Calculated properties

ordered Sn0.25Si0.75C in P-43m (uniaxial strain ∥ [111]: -0.8%) was studied in LDA, where its atomic volume equals 11 Å^3/atom.

BiCd2PTe6 in P31m was studied in HSE, where its calculated band gap equals 0.0 eV.